When Pb2Sb2Te3 (R-3m) is calculated with rev-vdW-DF2, the formation energy is -0.10 eV per atom.

We ran HSE06 on Mn2CrS3 (Ibam) and found that its calculated band gap is 2.92 eV.

We ran r2SCAN+U on SrFe8In4V2O24 (P-3m1) and found that its shear modulus is 60 GPa and its Young's modulus is 159 GPa.

We ran r2SCAN on Al2Hf3N5 (P3m1) and found that its formation energy is -1.56 eV per atom.

When AlCO4 (Pm) is calculated with r2SCAN+rVV10, the formation energy is -2.02 eV per atom.

We ran r2SCAN on Ga2Pd3PtSc2 (P3m1) and found that its volume is 17.0 Å³ per atom.

When the (010) surface plane of GaSe (Pmn21) is calculated with r2SCAN+rVV10, the surface energy is 0.48 J/m².

We ran r2SCAN on the (10-17) surface plane of Co4Mn2Si (R-3m) and found that its work function is 4.82 eV.

We ran r2SCAN on BaGd2O4 (Pnma) and found that its formation energy is -3.48 eV per atom.

We ran r2SCAN on Ga2Si (P2/c) and found that its density is 4.71 g/cm³, its energy above competing phases is 30 meV/atom, its cohesive energy is 3.42 eV/atom and its states at Fermi level is 0.13 per eV per atom.

When Al2NiO5 (P-1) is calculated with r2SCAN+U, the formation energy is -2.35 eV per atom.

We ran r2SCAN on Ge3Si (Pmna) and found that its formation energy is 0.01 eV per atom.

When PmSn3U (Immm) is calculated with r2SCAN (remark: 4f moments left out), the largest atomic moment is 2.53 μB, the magnetisation is 0.00 T, the size of the spin polarisation at Fermi level is 0.00 % and the lead of parallel spins over the best other order is -43 meV per magnetic atom.

When IrVO3 (Pm) is calculated with r2SCAN+U, the volume is 10.7 Å³ per atom.

When CaMgRh2O5 (Pbam) is calculated with r2SCAN, the magnetic moment is 0.00 μB per atom.

We ran r2SCAN on BC2CsO6 (I-42d) and found that its volume is 15.0 Å³ per atom.

We ran r2SCAN on CuSnTi2 (I4/mmm) and found that its largest atomic moment is 0.93 μB, its magnetisation is 0.00 T, its size of the spin polarisation at Fermi level is 0.00 % and its lead of parallel spins over the best other order is -26 meV per magnetic atom.

When CuGaO3 (C2/c) is calculated with r2SCAN, the volume is 10.9 Å³ per atom.

We ran r2SCAN on HfCu2 (I4/mmm) (no spin) and found that its density is 11.40 g/cm³, its cohesive energy is 4.84 eV/atom and its states at Fermi level is 0.467 per eV per atom.

When In2Mo3N6 (P63/mcm) is calculated with r2SCAN, the magnetic moment is 0.00 μB per atom.

When Zr2Nb6Mn9Be2 (P-6m2) is calculated with r2SCAN, the formation energy is -0.06 eV per atom.

We ran PET-MAD, harmonic, on a structure that the potential relaxed and DFT didn't on N3SnSr2Y (P21/m) and found that its lowest optical phonon at Γ (negative if imaginary) by a learned potential is 78 cm⁻¹, its highest phonon at Γ without the LO shift by a learned potential is 595 cm⁻¹, its lowest phonon among the waves that double the cell (negative if imaginary) by a learned potential is 32 cm⁻¹, its most imaginary phonon (negative, or 0 if there is none) by a learned potential is 0 cm⁻¹, its top of the phonon spectrum by a learned potential is 595 cm⁻¹ and its mean phonon frequency by a learned potential is 249 cm⁻¹.

When CaFeMgTe3 (P21/m) is calculated with r2SCAN, the magnetic moment is 0.00 μB per atom.

Experimentally, NaO15V6 (C2/m) has a formation enthalpy of -1200 kcal/mol (298 K). We ran r2SCAN on NaO15V6 (Cm) and found that its formation energy is -2.51 eV per atom.